At the r2SCAN+D3(BJ)-ATM level, the neutral V_{Sr} defect (8-fold site) in Sr3IrO6 (P2_1/c) (40-atom cell) (remark: not the ground state) shows a net spin moment of the cell of 10 μB and a largest spin moment on one atom of 1.295 μB.
According to HISS, HfPtNi4 (F-43m) has a density of states within about 0.4 eV of the Fermi level of 0.529 states/eV per atom.
According to HLE17, Mo2S3Te (Pmm2) has a computed gap between filled and empty levels of 0.163 eV.
According to PET-MAD-S 1.6+D3(BJ) (machine-learned potential), Sc2S3 (R-3c) has a formation energy of -2.3 eV per atom. When Sc2S3 (Fddd) is measured, the formation enthalpy is -1171.5 kJ/mol (298 K).